Simulation summary

[r2SCAN meta-GGA] BaIrZn₂Al in #123: ρλ along the worst axis = 37.0 ×10⁻¹⁶ Ω m²
[r2SCAN+rVV10] C16H18O3 in P21: Bader partial charge averaged over C sites = 0.14 e, Bader partial charge averaged over H sites = 0.07 e, Bader partial charge averaged over O sites = -1.18 e